First-principles data

Task: estimate the r2SCAN+rVV10 result for WMo2Se6 in P3m1, trigonal.
Answer: mean Bader charge on tungsten atoms 1.17 e, mean Bader charge on molybdenum atoms 1.06 e and mean Bader charge on selenium atoms -0.55 e